DFT results

PBEsol predicts that Ta2SiP3 [No. 115] has an incompressibility of 185 GPa.

rVV10 gives SiHF3 [No. 36] (at 1.5 gigapascals) (remark: without LO-TO splitting) a highest phonon wavenumber at q = 0 (without LO–TO splitting) of 2355 cm^-1.

HSE06 gives LiCuSc2Se4 [I-42m] a cell volume per atom of 25.4 A^3/atom.

PBEsol gives ordered AgIn2.5Al0.5 [No. 139] a lowest optical phonon frequency at Γ (imaginary shown as negative) of -44.97 cm^-1.

PBEsol gives TiGe2 [I4/mmm] (on the lattice of MoGe2) (remark: without LO-TO splitting) a highest phonon wavenumber at q = 0 (without LO–TO splitting) of 241 cm^-1.

MS0 gives Mg2LuAg [No. 216] (at the lattice parameters of Mg2LaAg) a near-Fermi-level density of states (DOS, window half-width ≈ 0.2 eV) of 0.681 states/eV per atom and an average electron speed at the Fermi level of 5.546 10⁵ m/s.

LDA predicts that CaCd2ZnTe4 [I-4] has a calculated bandgap energy of 1.25 eV.

sX-LDA gives MnSe [No. 166] a net magnetic moment μ of 0.00 Bohr magnetons per atom.

HSE06 gives CrCoGe [No. 194] (remark: without LO-TO splitting) a highest phonon wavenumber at q = 0 (without LO–TO splitting) of 287 cm^-1.

HSE06 predicts that SrTaN2 [R-3m] (on the lattice of CaTaN2) has a near-Fermi-level density of states (DOS, window half-width ≈ 0.2 eV) of 0.262 states/eV per atom and an average electron speed at the Fermi level of 7.101 10⁵ m/s.

In experiments on ZnSe (F-43m), the refractive index is 2.4 (mean value). In experiments on ZnSe (cubic, F-43m), the electronic permittivity is 5.9. PBEsol gives ZnSe [P3m1] (remark: doubtful) a direction-averaged optical dielectric constant of 7.344 and a n_avg (long-wavelength limit, mean over directions) of 2.710.

LDA gives C11b Ti2Pd (under biaxial strain of -4.5% in the (100) plane) a near-Fermi-level density of states (DOS, window half-width ≈ 0.2 eV) of 0.812 states/eV per atom, an average electron speed at the Fermi level of 3.464 10⁵ m/s, an E_strained − E_unstrained of 39.91 meV per atom and a ⟨σ∥⟩ (tension positive) of -7.165 GPa.

SevenNet-0 (machine-learned potential) predicts that MoNiAl [No. 187] has a cell volume per atom of 13.8 A^3/atom.

rev-vdW-DF2 gives Pt6SnPb5 [No. 155] (under biaxial strain of -2.25% in the (0001) plane) a cell volume per atom of 22.2 A^3/atom.

PBEsol predicts that LiFe2IO6 [No. 146] has a cell volume per atom of 11.1 A^3/atom.

SevenNet-0 (machine-learned potential) predicts that ZrW2B2 [No. 139] (remark: doubtful: the cell is unstable against strain in DFT) has an elastic stiffness c11 of 262.2 GPa, an elastic stiffness c12 of 301.6 GPa, an elastic stiffness c13 of 213.3 GPa, an elastic stiffness c33 of 353.1 GPa and an elastic stiffness c44 of 47.99 GPa.

r²SCAN predicts that Li2SrI4 [C2/m] has a length of lattice vector a of 15.11 angstrom, a unit-cell parameter b of 4.802 angstrom, a unit-cell parameter c of 7.834 angstrom, a ρ of 3.649 g/cm3, an avg. NN distance rNN of 2.833 angstrom and a β angle of the conventional unit cell of 102.8 °.

PBEsol gives SrMgAu2In2 [No. 164] a ΔHf of -0.53 eV atom⁻¹.

WC gives Pt2Ag [P-3m1] a near-Fermi-level density of states (DOS, window half-width ≈ 0.2 eV) of 1.046 states/eV per atom and an average electron speed at the Fermi level of 4.413 10⁵ m/s.

LDA predicts that cubic Cs2NaAlF6 [Fm-3m] (+2% biaxial strain in the (001) plane, other dimensions held) has an E_strained − E_unstrained of 4.001 meV per atom and a ⟨σ∥⟩ (tension positive) of 2.023 GPa.

r²SCAN gives La2Ir3Ge [R-3m] a cell volume per atom of 19.1 A^3/atom.

MVS predicts that Na2SrPbBr6 [R3] has a calculated bandgap energy of 4.70 eV.

HSE06 gives NbSiC [P4/nmm] (remark: doubtful: it includes the strain energy of another functional's geometry) a ΔHf of -0.09 eV atom⁻¹.

AM05 gives Pd2B [No. 194] a calculated bandgap energy of 0.00 eV.

PET-OMAD-S (machine-learned potential) predicts that PtIn2 [No. 225] (under biaxial strain of -1.2% in the (111) plane) has an E_strained − E_unstrained of 2.401 meV per atom and a ⟨σ∥⟩ (tension positive) of -1.465 GPa.

HSE12s predicts that MgIn2SnN4 [No. 121] has a calculated bandgap energy of 1.53 eV.

PBEsol gives FeP [No. 109] (remark: without LO-TO splitting) a highest phonon wavenumber at q = 0 (without LO–TO splitting) of 427 cm^-1.

revTPSS predicts that Al4NAs2P [No. 156] has a calculated bandgap energy of 0.00 eV.

r²SCAN+SOC gives Sc2ZrPd3 [P4/mmm] a cell volume per atom of 18.0 A^3/atom.

PBEsol gives WAl2 [No. 63] (at 6 gigapascals) a lowest optical phonon frequency at Γ (imaginary shown as negative) of 129.8 cm^-1.

PBEsol predicts that Cs3Au2Br [No. 123] has a static dielectric constant ε0 of 8.8.

HSE06 gives ordered AlSb0.25P0.75 [No. 4] a ρ of 3.263 g/cm3, an avg. NN distance rNN of 2.378 angstrom, a length of lattice vector a of 6.901 angstrom, a unit-cell parameter b of 6.895 angstrom, a unit-cell parameter c of 6.902 angstrom and a β angle of the conventional unit cell of 90.26 °.